Simulation summary

Formula & Space group & Case & Theory & Remark & Result \\
\hline
vapor-phase ligand metathesis of Ti(CH3)2I2 with Al(CH3)3 giving Ti(CH3)3I and Al(CH3)2I & - & - & transition-state theory with Eckart tunneling on PBE0-D3(BJ)//ωB97X-D3(BJ) & not checked against measurements; a lower saddle may exist; part of the path wasn't followed, so the barrier may be higher & log10 of the rate constant in cm³ molecule⁻¹ s⁻¹ (100 °C, high-pressure limit) -18.3; log10 of the rate constant in cm³ molecule⁻¹ s⁻¹ (200 °C, high-pressure limit) -17.7; log10 of the rate constant in cm³ molecule⁻¹ s⁻¹ (300 °C, high-pressure limit) -17.3; log10 of the rate constant in cm³ molecule⁻¹ s⁻¹ (400 °C, high-pressure limit) -17.0 \\
antipolar orthorhombic (Pbca) HfO2 with In on 6.25% of the cation sites and compensating vacancies on 1.56% of the O sites & - & clamped to the polar phase's (111) plane at -2% biaxial strain, in its own lowest orientation, one quasi-random Hf30In2O63 cell & r2SCAN+rVV10 & - & effective coordination number of In 6.3; mean bond length of In 2.162 Å; effective coordination number of Hf 6.7; mean bond length of Hf 2.115 Å; effective coordination number of O 3.4; mean bond length of O 2.116 Å \\
amorphous In-Zn-O with In:Zn = 1:5 & - & O atom (bonded to 1 In and 3 Zn; 2.85 Å from the defect) at an O vacancy holding two H (charge 0; as two H on metals; the missing O was bonded to 4 Zn; nearest metals Zn at 1.9 Å, Zn at 1.9 Å, Zn at 2.3 Å, Zn at 2.4 Å and Zn at 3.1 Å) & r²SCAN & such values missed their lab check; a learned potential made the glass & quadrupole coupling C_Q of ¹⁷O 2.96 MHz; field-gradient asymmetry η 0.77 \\
TiSi & Pnma & point defect Re_Ti, element-rich limits at μ_i = μ_i(pure element) or where a vacancy formation energy reaches zero, other compounds neglected & r²SCAN & not checked against measurements & solution energy (Ti-rich, Re from bulk Re) 1.80 eV; solution energy (Si-rich, Re from bulk Re) 0.19 eV \\